Computed values

crystal; symmetry; functional; result
ordered Rb0.5K0.5I; R-3m; r2SCAN shifted to the HSE06 gap with spin–orbit coupling; "zero-frequency electronic refractive index 1.71; electronic dielectric constant 2.93; refractive index at 589 nm 1.75; long-wavelength refractive-index anisotropy 0.001; birefringence at 589 nm 0.001; Abbe number (νd) 26"
CsTl2BrF2; P2_1/m; r2SCAN+rVV10 shifted to the HSE06 gap; "zero-frequency electronic refractive index 1.92; electronic dielectric constant 3.70; refractive index at 589 nm 2.00; long-wavelength refractive-index anisotropy 0.072; birefringence at 589 nm 0.090; Abbe number (νd) 18"
BeThN2; Cmcm; r2SCAN shifted to the HSE06 gap; "zero-frequency electronic refractive index 2.68; electronic dielectric constant 7.19; refractive index at 589 nm 2.84; long-wavelength refractive-index anisotropy 0.169; birefringence at 589 nm 0.189; direct absorption onset at α = 1 μm⁻¹ 2.53 eV"
C11H10N2O; Cc; r2SCAN+rVV10 shifted to the HSE06 gap; "zero-frequency electronic refractive index 1.79; electronic dielectric constant 3.20; refractive index at 589 nm 1.83; long-wavelength refractive-index anisotropy 0.316; birefringence at 589 nm 0.358; Abbe number (νd) 25"
La2NiSnO6; P2_1/c; r2SCAN+U shifted to the HSE06 gap; "zero-frequency electronic refractive index 2.05; electronic dielectric constant 4.21; refractive index at 589 nm 2.09; long-wavelength refractive-index anisotropy 0.025; birefringence at 589 nm 0.026; Abbe number (νd) 39"
Tl2InPu3O12; C2; r2SCAN shifted to the HSE06 gap; "zero-frequency electronic refractive index 2.25; electronic dielectric constant 5.08; refractive index at 589 nm 2.72; long-wavelength refractive-index anisotropy 0.249; birefringence at 589 nm 0.973; direct absorption onset at α = 1 μm⁻¹ 2.14 eV"
LiY2OsO6; P2_1/c; r2SCAN shifted to the HSE06 gap; "zero-frequency electronic refractive index 2.18; electronic dielectric constant 4.77; refractive index at 589 nm 2.29; long-wavelength refractive-index anisotropy 0.099; birefringence at 589 nm 0.152; direct absorption onset at α = 1 μm⁻¹ 2.67 eV"
FeTiSbO6; P4_2nm; r2SCAN+U shifted to the HSE06 gap; "zero-frequency electronic refractive index 2.20; electronic dielectric constant 4.83; refractive index at 589 nm 2.29; long-wavelength refractive-index anisotropy 0.129; birefringence at 589 nm 0.135; Abbe number (νd) 18"
NaBa3TaS6; R-3c; r2SCAN+rVV10 shifted to the HSE06 gap; "zero-frequency electronic refractive index 2.49; electronic dielectric constant 6.20; refractive index at 589 nm 2.90; long-wavelength refractive-index anisotropy 0.036; birefringence at 589 nm 0.137; direct absorption onset at α = 1 μm⁻¹ 2.23 eV"
Tb3CuSiS7; P6_3; r2SCAN shifted to the HSE06 gap; "zero-frequency electronic refractive index 2.57; electronic dielectric constant 6.59; refractive index at 589 nm 2.71; long-wavelength refractive-index anisotropy 0.074; birefringence at 589 nm 0.099; Abbe number (νd) 14"
Ca2CeS4; Pbam; r2SCAN shifted to the HSE06 gap; "zero-frequency electronic refractive index 2.40; electronic dielectric constant 5.76; refractive index at 589 nm 2.65; long-wavelength refractive-index anisotropy 0.063; birefringence at 589 nm 0.109; direct absorption onset at α = 1 μm⁻¹ 2.47 eV"
Cs2TcOF5; I4mm; r2SCAN shifted to the HSE06 gap; "zero-frequency electronic refractive index 1.59; electronic dielectric constant 2.53; refractive index at 589 nm 1.65; long-wavelength refractive-index anisotropy 0.135; birefringence at 589 nm 0.077; direct absorption onset at α = 1 μm⁻¹ 2.17 eV"
C10H16N2O7; P1; r2SCAN+rVV10 shifted to the HSE06 gap; "zero-frequency electronic refractive index 1.64; electronic dielectric constant 2.71; refractive index at 589 nm 1.68; long-wavelength refractive-index anisotropy 0.183; birefringence at 589 nm 0.213; Abbe number (νd) 28"
Cs3Co(NO2)6; Fm-3; r2SCAN+U shifted to the HSE06 gap; "zero-frequency electronic refractive index 1.74; electronic dielectric constant 3.03; refractive index at 589 nm 1.79; Abbe number (νd) 20; direct absorption onset at α = 1 μm⁻¹ 4.56 eV; theoretical blueshift of the absorption onset from the bandgap 0.03 eV"
LaInTe2; Amm2; r2SCAN+rVV10 shifted to the HSE06 gap; "zero-frequency electronic refractive index 4.27; electronic dielectric constant 18.3; refractive index at 589 nm 3.28; long-wavelength refractive-index anisotropy 1.244; birefringence at 589 nm 2.409; direct absorption onset at α = 1 μm⁻¹ 0.70 eV"
PtSc7Br12; R-3; r2SCAN+rVV10 shifted to the HSE06 gap; "zero-frequency electronic refractive index 2.58; electronic dielectric constant 6.66; refractive index at 589 nm 2.50; long-wavelength refractive-index anisotropy 0.154; birefringence at 589 nm 1.534; direct absorption onset at α = 1 μm⁻¹ 1.29 eV"
K2NaFeH6; C2/c; r2SCAN shifted to the HSE06 gap; "zero-frequency electronic refractive index 1.74; electronic dielectric constant 3.02; refractive index at 589 nm 1.78; Abbe number (νd) 26; direct absorption onset at α = 1 μm⁻¹ 3.29 eV; theoretical blueshift of the absorption onset from the bandgap 0.11 eV"
CrPSe3; P-1; r2SCAN+rVV10 shifted to the HSE06 gap; "zero-frequency electronic refractive index 3.56; electronic dielectric constant 12.7; refractive index at 589 nm 3.72; long-wavelength refractive-index anisotropy 1.135; birefringence at 589 nm 1.001; direct absorption onset at α = 1 μm⁻¹ 0.89 eV"
LiCu3HfS4; P-43m; r2SCAN shifted to the HSE06 gap; "zero-frequency electronic refractive index 2.38; electronic dielectric constant 5.67; refractive index at 589 nm 2.51; Abbe number (νd) 14; direct absorption onset at α = 1 μm⁻¹ 3.27 eV; theoretical blueshift of the absorption onset from the bandgap 0.11 eV"
Na9Co2O7; Pca2_1; r2SCAN+U shifted to the HSE06 gap; "zero-frequency electronic refractive index 1.73; electronic dielectric constant 2.98; refractive index at 589 nm 1.78; long-wavelength refractive-index anisotropy 0.012; birefringence at 589 nm 0.013; Abbe number (νd) 16"
RbMn(SO4)2; C2/m; r2SCAN+U shifted to the HSE06 gap; "zero-frequency electronic refractive index 1.67; electronic dielectric constant 2.80; refractive index at 589 nm 1.72; long-wavelength refractive-index anisotropy 0.152; birefringence at 589 nm 0.204; Abbe number (νd) 16"
Fe(SeO4)F; P-1; r2SCAN+U shifted to the HSE06 gap; "zero-frequency electronic refractive index 1.81; electronic dielectric constant 3.28; refractive index at 589 nm 1.86; long-wavelength refractive-index anisotropy 0.050; birefringence at 589 nm 0.065; Abbe number (νd) 23"
CaNiP2O7; P2_1/c; r2SCAN+U shifted to the HSE06 gap; "zero-frequency electronic refractive index 1.68; electronic dielectric constant 2.82; refractive index at 589 nm 1.69; long-wavelength refractive-index anisotropy 0.025; birefringence at 589 nm 0.026; Abbe number (νd) 69"
Fe2Cl3F; C2/m; r2SCAN+U+rVV10 shifted to the HSE06 gap; "zero-frequency electronic refractive index 1.75; electronic dielectric constant 3.08; refractive index at 589 nm 1.78; long-wavelength refractive-index anisotropy 0.046; birefringence at 589 nm 0.053; Abbe number (νd) 35"